formula	case	functional	remark	result
standard-density a-SiO₂ network prepared by the bond-switch technique	one H2 molecule, at the transition state in the bottleneck of one simulation cell, centered 2.37 Å from the nearest atom of the unperturbed glass, shortest contact H···O 2.23 Å	r2SCAN+rVV10	the glass is a bond-switching model; what the saddle joins is unconfirmed	highest harmonic frequency of the guest (host atoms fixed) 4430 cm^-1; harmonic vibrational frequency of the guest's 2nd highest mode with the glass atoms frozen 590 cm^-1; 3rd highest harmonic frequency of the guest (host atoms fixed) 470 cm^-1; 4th highest guest harmonic frequency in the frozen-host approximation 420 cm^-1; 5th highest guest harmonic frequency in the frozen-host approximation 230 cm^-1
InGaZnO₄ with an amorphous structure	In atom (with a share of the trapped electrons; neighbours O at 2.13, 2.15 and 2.18 Å; nearest metal Ga at 2.95 Å; 4.61 Å from the defect) at interstitial H (charge -1; as a hydroxyl; nearest metals Ga at 2.2 Å, Ga at 2.5 Å, Ga at 2.7 Å, Zn at 2.8 Å and In at 3.0 Å)	HSE06 on r2SCAN geometries	such values missed their lab check, which had only other elements; a learned potential made the glass; metals trap two of the electrons, and in HSE06 such forms are almost never as stable as charge +1; includes a lasting rearrangement of the glass	¹¹⁵In NMR quadrupolar coupling parameter C_Q 321 MHz; quadrupole asymmetry parameter η 0.82